First-principles data

transition-state theory on optB88-vdW//r²SCAN+rVV10 (no better than guessing on published processes) gives the initial uptake of dimethylbis(methylcyclopentadienyl)hafnium with no inhibitor on bare Ru(0001) versus amorphous HfO2 with 6.7 OH per nm² (precursor at 10 Pa) (remark: r2SCAN+rVV10 missed its lab check on sticking probabilities; first steps on ideal surfaces, not a film's selectivity; one patch of a glass that a learned potential made; this approach missed its lab check on selectivity; uptake on HfO2 is rough; uptake on Ru(0001) may be too high) a log10[uptake rate on Ru(0001) / uptake rate on HfO2] at 150 °C of 0.7, a log10[uptake rate on Ru(0001) / uptake rate on HfO2] at 250 °C of 1.8 and a log10[uptake rate on Ru(0001) / uptake rate on HfO2] at 350 °C of 2.7.